## Hf5ZrGa2N2 (space group Cm)
PBEsol results
crystallographic density Dx: 11.86 g/cc
average nearest-neighbour interatomic distance: 2.333 Å
unit cell dimension a: 11.22 Å
lattice constant b: 3.316 Å
c: 8.663 Å
β (conventional cell): 90.00 degrees

## Ge₂Sb₂Se₅ (space group P3̄m1), ultrathin sheet, 2L
HSE06@PBE results
computed smallest valence-to-conduction band gap at the same k-point: 0.453 eV

## PbAu₂P₂ (110) surface (space group Cmcm), thickness t = 6.4 Å
PBE results
DOS within ~0.2 eV of EF: 0.376 states/eV per atom

## ordered W₀.₅Mo₀.₅STe (space group P3m1), tantalum-on-tungsten substitution, 1/4 substitution
rev-vdW-DF2 results
unit cell dimension a: 3.374 Å
c: 13.17 Å
avg. dopant–NN distance (6 neighbors): 2.611 Å
per-atom volume change ΔV/V0: 0.647 %

## Ga3AlAs4 (space group Pm)
PET-OMat-S (machine-learned potential) results
formation energy: -0.4 eV atom⁻¹

## InP, (110) surface slab, roughly 8 Å in thickness, outermost In sites occupied by Ga
PBEsol results
work function Φ: 5.2 eV

## NiZr₆Te₂ (space group P6̄2m)
PBE results
cell volume per atom: 21 Å3/atom

## AgNaO (110) surface (space group F4̄3m), thickness t = 10.1 Å
RPBE results
remark: doubtful: it includes the strain energy of another functional's geometry
γ_surf: 0.2 J m-2